crystal  symmetry  system  theory  result
TiSn2  I4/mcm  -  HSE06  N(E) within ~0.4 eV of EF 0.413 states/eV per atom; highest zone-center phonon frequency of the computed cell 294.6 cm⁻¹
tetragonal Nb2LuLaO8  No. 82  on the lattice of LaScNb2O8  HSE06  average distance from each atom to its closest neighbor 1.939 angstrom; average Lu-site bond length (8 nearest neighbors) 2.326 angstrom